Computed values

Q: What does LDA give for LaY3Al4O12 [Im-3m] (remark: doubtful: it includes the strain energy of another functional's geometry)?
A: The energy of mixing ΔE_mix (reference states: LaAlO3 and YAlO3, both in space group Pm-3m) is 4.685 meV per atom.

Q: What does HSE06 give for LaYAl2O6 [P4/mmm] (remark: doubtful: it includes the strain energy of another functional's geometry)?
A: The energy of mixing ΔE_mix (reference states: LaAlO3 and YAlO3, both in space group Pm-3m) is 5.227 meV per atom.